Calculated properties

At the HSE06 + transition-state theory with a kT/h prefactor level, a regular Al-O bond near the interface of amorphous Al2O3 on bixbyite In2O3(001) (0.4 Å into the amorphous Al2O3 from interface 1, total charge 0, reaction: Al-O + H2O → Al-OH + H-O) (remark: one path at one site in one model; the bonds that change differ from those named; an end point may not be fully relaxed; not checked against measurements) shows a log10 k_−1 (k_−1 in s⁻¹, reverse step, ZPE-corrected) at 125 °C of 2.4 and a log10 k_−1 (k_−1 in s⁻¹, reverse step, ZPE-corrected) at 400 °C of 6.9.

According to r2SCAN + transition-state theory with a kT/h prefactor, an O vacancy near the interface of HfO2/SiO2 on Si(001) (0.1 Å into the amorphous HfO2 from interface 2, the first interface of SiO2 with HfO2, total charge +1, reaction: H in the O vacancy → the vacancy + H on a nearby anion) (remark: one path at one site in one model; the products have a lower arrangement; not checked against measurements) has a log10 k_−1 (k_−1 in s⁻¹, reverse step, ZPE-corrected) at 125 °C of 7.6 and a log10 k_−1 (k_−1 in s⁻¹, reverse step, ZPE-corrected) at 400 °C of 10.0.

At the LC-ωPBE + transition-state theory with a kT/h prefactor level, a Si dangling bond (backed by two Si and one Ge, a centre of the Pb family) near the interface of SiO2 layer on Si0.75Ge0.25(001) strained to match silicon in-plane (0.9 Å into the Si0.75Ge0.25 from interface 1, total charge 0, reaction: Si• + NH3 → Si-NH2 + H) (remark: one path at one site in one model; the bonds that change differ from those named; the released atom ends up bonded, not free; may include a change elsewhere in the stack; the products have a lower arrangement; not checked against measurements) shows a log10 k_−1 (k_−1 in s⁻¹, reverse step, ZPE-corrected) at 125 °C of 3.7 and a log10 k_−1 (k_−1 in s⁻¹, reverse step, ZPE-corrected) at 400 °C of 7.7.

According to r2SCAN + transition-state theory with a kT/h prefactor, near-interface oxygen vacancy in a-HfO2/a-InGa3Zn2O8 (0.2 Å into the amorphous HfO2 from interface 1, total charge +2, reaction: H in the O vacancy + H on a nearby anion → the vacancy + H2) (remark: one path at one site in one model; the products have a lower arrangement; not checked against measurements) has a log10 k_−1 (k_−1 in s⁻¹, reverse step, ZPE-corrected) at 125 °C of 8.9 and a log10 k_−1 (k_−1 in s⁻¹, reverse step, ZPE-corrected) at 400 °C of 10.7.